When C on O's site next to S on O's site in monoclinic HfO2 (P21/c) (charge -2, at a 4-fold site of O and a 3-fold site of O, C1 symmetry, local vibrational mode: the only one) is calculated with DFT-r2SCAN (remark: may lie within the host's longitudinal optical band), the kinetic energy distribution (KED) fraction for the C atom in the defect is 0.81. When the F-F pair (Fᵢ–Fᵢ) in 4H-silicon carbide (4H polytype, charge 0, C1 symmetry, local vibrational mode: the highest of 2, mainly a stretch of Si-F, in a phonon gap) is calculated with DFT-r2SCAN, the squared amplitude of the normalized mass-weighted eigenvector on a C atom close to the defect is 0.31, the mode KE fraction carried by the defect F closest to C is 0.29, the kinetic energy fraction of the mode localized on a Si neighbor at 1.67 Å from the defect F is 0.14, the mode KE fraction carried by the defect F closest to Si is 0.03 and the angle between the c axis and the displacement of the defect F atom closest to C is 56 °.